[MACE-MPA-0 (machine-learned potential)] Y2Si3Ge3 (space group C2/m), 2 + 2 superlattice: volume per atom = 20.1 Å3/atom
[PBEsol] HgGeBiSb (space group I2₁2₁2₁, #24), (1,1) superlattice: volume per atom = 32.7 Å3/atom
[mTASK] Sc₂Se₃, sheet, two monolayers in the same orientation, selenium above scandium: VBM depth below vacuum = 6.89 eV
[vdW-DF-cx] HfTiCSi (space group Pm, #6): D(E) averaged from about 0.4 eV below to about 0.4 eV above EF = 0.410 states/eV per atom